DFT results

- VTaSe4(0 1 0) surface [Cmmm], 8.9 Å slab: DFT (PBE) mean distance to the nearest neighbour 2.475 Å, distance between the film's outermost nuclei 8.418 Å, shortest distance between two atoms 2.420 Å
- ordered Hg0.5Zn0.5Te(11-20) surface [R3m], 6.7 Å slab: DFT (PBEsol) calculated band gap 1.12 eV
- CoFe(0 1 0) surface [P21/m], 7.9 Å slab: AM05 work function 4.70 eV
- B3AlP2As2 [Cm], (010) surface, 8.5 Å film: DFT (PBEsol) ionization potential 5.17 eV
- In5Sb4Bi [Imm2], (100) surface, 7.0 Å film: DFT (PBEsol) surface energy 0.44 J/m2
- CaMgH4 [P21/m]: HSE06@PBE calculated smallest direct gap 4.266 eV
- MoSeTe [P-6m2], neutral F interstitial defect (F_{i}), 24-atom cell, chemical potentials of the pure elements: DFT-LDA (remark: doubtful: it includes the strain energy of another functional's geometry) formation energy -0.92 eV
- Pt3SeS5, isolated sheet: DFT (PBEsol) (remark: doubtful) ionization potential 6.33 eV